Calculated properties

Q: What does SCAN+rVV10 give for ScInSb2Te6 (R3m, no. 160)?
A: The E_f is -0.43 eV per atom.

Task: estimate the DFT (r2SCAN) result for Na2TlInCl4 (P2/m).
Answer: calculated min. direct gap 3.312 eV

Q: What does BLYP give for TaIr2Cu (I4/mmm, no. 139) (+0.8% biaxial strain parallel to (001))?
A: The N(E) within ~0.2 eV of EF is 0.498 states/eV per atom, the Fermi velocity averaged over the Fermi surface is 5.402 10⁵ m/s, the energy difference ΔE with respect to the unstrained lattice is 0.961 meV atom⁻¹ and the average in-plane normal stress (+ tensile, − compressive) is 1.387 GPa.

Q: What does DFT (r2SCAN) give for TiV2WN4 (P3m1, no. 156)?
A: The N(E) within ~0.2 eV of EF is 0.291 states/eV per atom.

Task: estimate the PET-OMat-S (machine-learned potential) result for SrAg2PtGe (I4mm).
Answer: compression modulus 68 GPa

Task: estimate the optB86b-vdW result for AcLaTl2S4 (P2/m, no. 10) (remark: doubtful: it includes the strain energy of another functional's geometry).
Answer: E_f -1.64 eV per atom

Task: estimate the DFT (PBEsol) result for Rh2Ni3 (I4/mmm).
Answer: N(E) within ~0.2 eV of EF 1.920 states/eV per atom, spin polarization ratio near the Fermi energy -13.89 %, VRH shear modulus G 104.1 GPa, Young's modulus E in the Hill approximation 272.9 GPa, C11 401.5 GPa and C12 153.3 GPa

Task: estimate the PET-OMat-S (machine-learned potential) result for LuMo5 (P4/mmm, no. 123).
Answer: lowest optical-branch frequency at the BZ center (negative for an imaginary mode) 70.75 cm-1